Computed values

Q: What does r2SCAN give for Zn6Sr4F19 (I23)?
A: The mean phonon frequency is 214 cm-1, the Debye temperature of the mean phonon frequency is 410 K, the widest phonon gap is 0 cm-1, the zero point energy is 39.7 meV/atom and the isochoric specific heat at 298 K is 0.592 J/(g K).

Q: What does r2SCAN+U give for Bi3FeO7 (P21)?
A: The mean phonon frequency (Bi) is 117 cm-1, the mean phonon frequency (Fe) is 224 cm-1 and the mean phonon frequency (O) is 368 cm-1.

Q: What does r2SCAN+rVV10 give for InAgTeSe (Cc)?
A: The mean phonon frequency (Ag) is 76 cm-1, the mean phonon frequency (In) is 118 cm-1, the mean phonon frequency (Te) is 109 cm-1 and the mean phonon frequency (Se) is 146 cm-1.

Q: What does r2SCAN give for L12 Ag3Mg?
A: The mean phonon frequency (Mg) is 206 cm-1 and the mean phonon frequency (Ag) is 100 cm-1.